First-principles data

Q: What does PET-MAD-S 1.6 (machine-learned potential) give for LaB5C (space group P4mm)?
A: The lowest q = 0 optical phonon frequency ν$_{opt}$ (minus sign if imaginary) is 154.3 cm⁻¹.